First-principles data

rutile SnO2, Sn-site Zn (Zn_Sn), charge 0, spin 1, about C2v symmetry, nucleus: Zn with 4 O at 1.98 to 2.08 Å, part of the defect, 2.32 Å from the atom with the most spin / DFT-HSE06 (remark: a lower, rearranged state exists; the isotropic part lacks core polarization) / principal ⁶⁷Zn hyperfine value (smallest in size): -3.73 MHz / principal ⁶⁷Zn hyperfine value (middle in size): -3.99 MHz / principal ⁶⁷Zn hyperfine value (largest in size): -4.20 MHz
zincite (ZnO), Zn-site Pd (Pd_Zn), charge +1, spin 3/2, about C3v symmetry, nucleus: Zn with 4 O at 1.95 to 2.01 Å, 3.3 Å from the atom with the most spin, mean of 6 alike / DFT-HSE06 (remark: the isotropic part lacks core polarization) / principal ⁶⁷Zn hyperfine value (smallest in size): -1.46 MHz / principal ⁶⁷Zn hyperfine value (middle in size): -1.80 MHz / principal ⁶⁷Zn hyperfine value (largest in size): -2.58 MHz
bixbyite In2O3, Ga-Zn pair (Ga_In–Zn_In), charge 0, spin 1/2, on the In site with 6 O at a mean 2.18 Å and the In site with 6 O at a mean 2.19 Å, about C1 symmetry, nucleus: Zn with 5 O at 2.00 to 2.30 Å, part of the defect, 2.66 Å from the atom with the most spin / DFT-HSE06 (remark: a lower, rearranged state exists; the isotropic part lacks core polarization) / principal ⁶⁷Zn hyperfine value (smallest in size): -14.5 MHz / principal ⁶⁷Zn hyperfine value (middle in size): -17.6 MHz / principal ⁶⁷Zn hyperfine value (largest in size): -18.1 MHz
InGaZnO4 [No. 10], Ga-site vanadium, Ga and Zn ordered in rows, charge 0, spin 1, about Cs symmetry, nucleus: Zn with 4 O at 1.98 to 2.00 Å, 3.18 Å from the atom with the most spin, mean of 2 alike / DFT-HSE06 (remark: the isotropic part lacks core polarization) / principal ⁶⁷Zn hyperfine value (smallest in size): 3.88 MHz / principal ⁶⁷Zn hyperfine value (middle in size): 3.90 MHz / principal ⁶⁷Zn hyperfine value (largest in size): 4.42 MHz